First-principles data

OFR2 predicts that Co1 Ga3 Ni2 (space group P4/mmm) has a density of states within about 0.2 eV of the Fermi level of 0.517 states/eV per atom.
WC gives Al1 Cu1 V1 (space group P4/nmm) a density of states within about 0.2 eV of the Fermi level of 0.554 states/eV per atom.